Computed values

DFT-r2SCAN run on tetragonal Pt4Ag5(110) surface (I4/mmm, tetragonal), t_film = 12.0 Å finished: work function = 5.30 eV
DFT-PBEsol run on rhombohedral Nb3C2(0001) surface (R-3c, rhombohedral), t_film = 12.5 Å finished: work function = 4.72 eV
DFT-HSE06 run on hexagonal Y3RuAl3Sn2(10-10) surface (P-62m, hexagonal), t_film = 18.6 Å finished: work function = 3.29 eV
WC run on hexagonal Ca2Pd6Ge3(10-10) surface (P-62m, hexagonal), t_film = 6.3 Å finished: work function = 3.18 eV
DFT-HSE06 run on orthorhombic TiTaMo4(100) surface (Cmmm, orthorhombic), t_film = 4.4 Å finished: work function = 4.47 eV
DFT-r2SCAN run on tetragonal WPtNi(110) surface (I4mm, tetragonal), t_film = 5.8 Å finished: work function = 4.95 eV
r²SCAN+SOC run on tetragonal V4Ru4Ir5(100) surface (I4/m, tetragonal), t_film = 9.7 Å finished: work function = 4.54 eV
HSEsol run on hexagonal Ir3Rh(0001) surface (P6_3/mmc, hexagonal), t_film = 4.4 Å finished: work function = 5.66 eV